HSE06 predicts that monoclinic Cu2Al2Te3Se [C2, No. 5] has a maximum phonon frequency ω_max at Γ (HSE06, no NAC) of 345 cm-1, an IR intensity of the strongest mode (HSE06) of 455 km/mol per formula unit, a volume-normalised total infrared band strength at the HSE06 level of 8.31 km/mol per Å³ and a HSE06-calculated ratio of the strongest infrared line's strength to the summed strength of all lines of 26 %.
HSE06 gives rhombohedral Ca3UO6 (calcium uranium oxide) [R-3, No. 148] a maximum phonon frequency ω_max at Γ (HSE06, no NAC) of 754 cm-1, an IR intensity of the strongest mode (HSE06) of 2732 km/mol per formula unit, a volume-normalised total infrared band strength at the HSE06 level of 50.85 km/mol per Å³, a HSE06-calculated ratio of the strongest infrared line's strength to the summed strength of all lines of 35 % and a ν (strongest IR line, HSE06) of 513 cm-1.
HSE06 gives sarcopside-type Ni3(PO4)2 a maximum phonon frequency ω_max at Γ (HSE06, no NAC) of 1155 cm-1, a HSE06-calculated scattering efficiency S of the strongest Raman band above 50 cm⁻¹ of 45.0 10⁻⁹ per cm and steradian, a total Raman scattering efficiency above 50 cm⁻¹ (HSE06, LO modes excluded) of 134.7 10⁻⁹ per cm and steradian, an integrated intensity of the strongest Raman mode normalized to the total spectral area, calculated with HSE06 of 33 % and a HSE06 Raman shift of the most intense line of 981 cm-1.
HSE06 gives tetragonal Bi2NiO6 (bismuth nickel oxide) [P4_2/mnm, No. 136] a maximum phonon frequency ω_max at Γ (HSE06, no NAC) of 702 cm-1.